SeS<sub>11</sub> (space group C2, monoclinic) was studied in PBE+D3(BJ) (remark: doubtful: the cell and its end members may not have kept one structure), where its enthalpy of mixing ΔH<sub>mix</sub> with respect to pure P3121 selenium and P3121 sulfur equals 12.18 meV per atom.
SeS (selenium monosulfide) (space group C2, monoclinic) was studied in PBE+D3(BJ) (remark: doubtful: the cell and its end members may not have kept one structure), where its enthalpy of mixing ΔH<sub>mix</sub> with respect to pure P3121 selenium and P3121 sulfur equals 41.47 meV per atom.